formula & symmetry & method & reflectance (λ = 450 nm) [%] & reflectance (λ = 550 nm) [%] & reflectance (λ = 633 nm) [%] & reflectance (λ = 650 nm) [%] \\
\hline
Sc-Hf-Ni compound ScHf2Ni3 & P4/mmm, #123 & r2SCAN & 41 & 41 & 37 & 38 \\
Ba-Au-Zn-In compound BaAu2Zn2In & P-3m1, #164 & r2SCAN & 68 & 63 & 63 & 64 \\
Sr2Cu3Si2 & C2/m & r2SCAN & 42 & 49 & 49 & 49 \\
Sc3HfC2Se2 & P3m1, #156 & r2SCAN & 37 & 42 & 39 & 38 \\
LaPtTe & C2/m & r2SCAN+rVV10 & 42 & 43 & 42 & 43 \\
Mg-In-Bi compound Mg3In2Bi & P4/mmm, #123 & r2SCAN & 80 & 77 & 73 & 74 \\
La2In3Sn & Pmm2 & r2SCAN & 47 & 46 & 50 & 52 \\
Ca-Pd-Ga compound Ca2Pd5Ga5 & Pmmm, #47 & r2SCAN & 46 & 56 & 66 & 67 \\
Y-Zn-Al compound Y2ZnAl3 & P63/mmc, #194 & r2SCAN & 52 & 53 & 55 & 55 \\
Mg-Cu-Zn compound MgCu2Zn9 & P6/mmm, #191 & r2SCAN & 75 & 71 & 72 & 72 \\
Tm-Pd-In compound Tm2Pd2In & P4/mbm, #127 & r2SCAN & 49 & 50 & 54 & 56 \\
Cu12Ga3Ge (copper gallium germanide) & P4/mmm, #123 & r2SCAN & 58 & 73 & 76 & 77 \\
Ta-Nb-Rh compound Ta2NbRh3 & Pmma, #51 & r2SCAN & 56 & 57 & 59 & 60 \\
Ta5Si (tantalum silicide) & Cmmm, #65 & r2SCAN & 52 & 57 & 60 & 60 \\
DyAgSb2 (dysprosium silver antimonide) & P4/nmm, #129 & r2SCAN & 46 & 45 & 46 & 46 \\
Zr-Co-Bi compound Zr4CoBi & P21/m, #11 & r2SCAN & 50 & 51 & 51 & 51 \\